{"compound": "O vacancy with added H near the amorphous Hf0.5Zr0.5O2/amorphous SiO2 interface", "system": "d_int = 0.3 Å (in a-Hf0.5Zr0.5O2, from interface #1)", "method": "DFT-HSE06", "remark": "one site in one model; the passivant doesn't stay bonded at the defect; includes a wider rearrangement of the stack; this method missed its lab check", "transition level above valence band of amorphous Hf0.5Zr0.5O2 (+3/+1) [eV]": 2.58}